{"compound": "PbTaCSn", "space_group": "#160", "method": "LAK", "remark": "doubtful: it includes the strain energy of another functional's geometry", "formation energy per atom [eV per atom]": 0.5}
{"compound": "GaNbC2", "space_group": "P63mc", "method": "DFT-PBEsol", "formation energy per atom [eV per atom]": 0.4}
{"compound": "SnSi4C5", "space_group": "#44", "method": "MS2", "remark": "doubtful: it includes the strain energy of another functional's geometry", "formation energy per atom [eV per atom]": 0.0}
{"compound": "GaIn2P2As", "space_group": "#156", "method": "MACE-MPA-0 (machine-learned potential)", "formation energy per atom [eV per atom]": -0.3}
{"compound": "LiReSbBi", "space_group": "I4/mmm", "method": "MACE-MPA-0 (machine-learned potential)", "formation energy per atom [eV per atom]": 0.3}
{"compound": "TiZrSiGe", "space_group": "#47", "method": "TPSS", "remark": "doubtful: it includes the strain energy of another functional's geometry", "formation energy per atom [eV per atom]": -0.6}
{"compound": "Cd4S2SeTe", "space_group": "#6", "method": "r2SCAN+rVV10", "formation energy per atom [eV per atom]": -0.6}
{"compound": "KYCd2Cl8", "space_group": "Cm", "method": "DFT-PBEsol", "formation energy per atom [eV per atom]": -1.6}
{"compound": "ZnHgSnTe3", "space_group": "#156", "method": "DFT-PBE", "formation energy per atom [eV per atom]": -0.2}
{"compound": "Al8GaInSb10", "space_group": "#8", "method": "PET-MAD-S 1.6 (machine-learned potential)", "formation energy per atom [eV per atom]": -0.3}
{"compound": "InGdLi2", "space_group": "#225", "method": "DFT-PBE", "formation energy per atom [eV per atom]": -0.3}
{"compound": "Au2RbCs", "space_group": "#123", "method": "PET-OMat-S (machine-learned potential)", "formation energy per atom [eV per atom]": -0.3}
{"compound": "BiCuAuAg", "space_group": "#156", "method": "MACE-MPA-0 (machine-learned potential)", "formation energy per atom [eV per atom]": 0.2}
{"compound": "NbTiSi4", "space_group": "#38", "method": "DFT-PBEsol", "formation energy per atom [eV per atom]": -0.6}
{"compound": "GaAs", "space_group": "P63/mmc", "method": "revPBE+D3(BJ)", "formation energy per atom [eV per atom]": 0.0, "expt.": "GaAs (F-43m): formation enthalpy -17 kcal/mol (298 K)"}
{"compound": "Sc2YTiO6", "space_group": "#155", "method": "SCAN", "remark": "doubtful: it includes the strain energy of another functional's geometry", "formation energy per atom [eV per atom]": -3.5}
{"compound": "Pt2Ru", "space_group": "#71", "method": "PET-OMat-S (machine-learned potential)", "formation energy per atom [eV per atom]": 0.0}
{"compound": "PbSrZr2O6", "space_group": "P4/mmm", "method": "SevenNet-0 (machine-learned potential)", "formation energy per atom [eV per atom]": -2.8}
{"compound": "Na5Sr2Bi3", "space_group": "I4/mmm", "method": "DFT-PBEsol", "formation energy per atom [eV per atom]": -0.5}
{"compound": "WMn2Al", "space_group": "Fm-3m", "method": "DFT-PBEsol", "formation energy per atom [eV per atom]": -0.2}
{"compound": "ZrSiO4", "space_group": "I-4m2", "method": "MACE-MPA-0+D3(BJ) (machine-learned potential)", "formation energy per atom [eV per atom]": -3.0, "expt.": "ZrSiO4 (phase not stated): formation enthalpy -2023.8 kJ/mol, or -3.4959 eV/atom (298 K)"}
{"compound": "CaLi9Co2", "space_group": "P6/mmm", "method": "DFT-PBEsol", "formation energy per atom [eV per atom]": 0.3}
{"compound": "K2InGaCl6", "space_group": "Fm-3m", "method": "SevenNet-0 (machine-learned potential)", "formation energy per atom [eV per atom]": -1.4}
{"compound": "TiZrSr2O6", "space_group": "#123", "method": "MACE-MPA-0+D3(BJ) (machine-learned potential)", "formation energy per atom [eV per atom]": -3.4}
{"compound": "NiPd2RuSi4", "space_group": "#6", "method": "DFT-PBE", "formation energy per atom [eV per atom]": -0.5}
{"compound": "BeCo2Ti", "space_group": "#225", "method": "DFT (LDA)", "formation energy per atom [eV per atom]": -0.5}
{"compound": "Sn2Mo2SSe7", "space_group": "P3m1", "method": "DFT (LDA)", "formation energy per atom [eV per atom]": -0.3}
{"compound": "Ni2Pt2SiGe3", "space_group": "#6", "method": "MACE-MPA-0 (machine-learned potential)", "formation energy per atom [eV per atom]": -0.4}
{"compound": "PdPt3SiGe3", "space_group": "#6", "method": "DFT-PBEsol", "formation energy per atom [eV per atom]": -0.6}
{"compound": "FeRhNi2", "space_group": "Fm-3m", "method": "MACE-MPA-0 (machine-learned potential)", "formation energy per atom [eV per atom]": 0.1}
{"compound": "TiZrSc4Ba2O12", "space_group": "#6", "method": "DFT-PBEsol", "formation energy per atom [eV per atom]": -3.3}
{"compound": "GaAlPBi", "space_group": "#25", "method": "rSCAN", "formation energy per atom [eV per atom]": -0.2}